compound  system  method  result
third transition state of the In-N bond rupture mechanism in the wet etching of InN by aqueous HF$_2$⁻ (cluster model In(OH)$_2$(H$_2$O)-NHIn(OH)$_2$(H$_2$O))  3 further explicit waters, etchant at 1 mol/L, a path on which the metal first binds the new group; at this point: In-N breaks  B3LYP-D4/C-PCM  In–N(leaving group) distance 3.044 Å; abs(ν$_{imag}$) 137 cm-1
gaseous In(NMe2)(OiPr)2  -  PBE0-D3(BJ)  central-atom-to-ligand In-N distance 2.001 Å; central-atom-to-ligand In-O distance 1.986 Å; intrinsic atomic orbital partial charge on the central indium 1.19 e; Q$_{Bader}$ of the central In 1.74 e
gaseous In(nacnac)  nacnac: N,N'-dimethyl-2,4-pentanediiminato  PBE0-D3(BJ)  central-atom-to-ligand In-N distance 2.258 Å; intrinsic atomic orbital partial charge on the central indium 0.31 e; Q$_{Bader}$ of the central In 0.62 e
aqueous In–N cleavage intermediate of In(OH)F(H$_2$O)-NHIn(OH)$_2$(H$_2$O) (cluster model for InN) with HCl as the attacking reagent  3 further explicit waters, etchant at 1 mol/L, its parts already together, a path on which the metal first binds the new group; at this point: with the bond whole and a new group other than water on the metal  B3LYP-D4/C-PCM  In–N(leaving group) distance 2.179 Å; new In–Cl bond length 2.435 Å; angle between the newly bound group and the leaving group at the reaction center 127 deg